Calculated properties

formula & space group & system & theory & remark & result \\
\hline
BaAu$_{2}$SnS$_{2}$Se$_{2}$ & C2 & - & PET-OMAD-S (machine-learned potential) & - & lowest zone-center optical phonon frequency (negative if imaginary) 36.62 1/cm \\
In$_{3}$GaAl$_{2}$N$_{6}$ & P3m1 & - & AM05 & - & conduction-band effective mass 0.12 mₑ \\
TiRu$_{2}$AgAl$_{2}$ & Cmmm & - & r2SCAN meta-GGA & - & theoretical density 7.946 g/cm3; ⟨d$_{NN}$⟩ 2.591 Å; unit cell dimension a 4.371 Å; lattice constant b 12.57 Å; c 3.133 Å; mean distance d$_{avg}$ of the 8 nearest atoms from the Ag site 2.694 Å \\
Cu$_{3}$CdZn$_{2}$O$_{6}$ & P3m1 & - & DFT-LDA & doubtful: it includes the strain energy of another functional's geometry & enthalpy of formation -1.0 eV per atom \\
BaZnSbH & P3m1 & - & TASK & - & conduction-band effective mass 0.17 mₑ \\
Ba$_{4}$P$_{2}$O & Cmce & +1% biaxial strain in the (001) plane & DFT (PBEsol) & without LO-TO splitting & maximum zone-center phonon frequency (no LO-TO splitting) 384 1/cm \\
AuSnIn$_{2}$ & Pm & - & DFT (PBEsol) & - & DOS within ~0.2 eV of E$_{F}$ 0.376 states/eV per atom; mean magnitude of the group velocity on the Fermi surface 9.009 10⁵ m/s; Hill-averaged shear modulus G$_{H}$ 12.86 GPa; Young's modulus (Voigt–Reuss–Hill average) 36.01 GPa; Drude plasma energy ħω_p averaged over directions 6.706 eV; directionally averaged resistivity–mean free path product 12.17 10⁻¹⁶ Ω m² \\
Y2Sc2O & P4/mmm & - & BEEF-vdW & - & enthalpy of formation -1.2 eV per atom \\
TaHfV$_{2}$N$_{4}$ & Pmm2 & - & r2SCAN meta-GGA & - & theoretical electronic band gap 0.0 eV \\
Sr$_{2}$Cd$_{4}$AlInSi$_{2}$ & C2 & - & HSE12 & - & theoretical electronic band gap 0.0 eV \\
HfV2PtS8 & C2/m & on the lattice of HfSn2PtS8 & r2SCAN meta-GGA & - & highest spin magnetic moment among all atomic sites 1.171 Bohr magnetons \\
V$_{3}$W$_{5}$ & Im-3m & +1.5% biaxial strain in the (110) plane & DFT (PBEsol) & - & lowest zone-center optical phonon frequency (negative if imaginary) 144.7 1/cm \\